Simulation summary

1. Rb2SrCaCl6 (space group P21/c): r2SCAN+rVV10 mean Bader basin volume (Rb) 28.7 Å³, mean Bader basin volume (Sr) 18.3 Å³, mean Bader basin volume (Ca) 12.9 Å³, mean Bader basin volume (Cl) 36.5 Å³
2. Al3EuPb2O8 (space group Pn-3m): DFT (r2SCAN) mean Bader basin volume (Pb) 25.2 Å³, mean Bader basin volume (Eu) 15.4 Å³, mean Bader basin volume (Al) 3.5 Å³, mean Bader basin volume (O) 17.2 Å³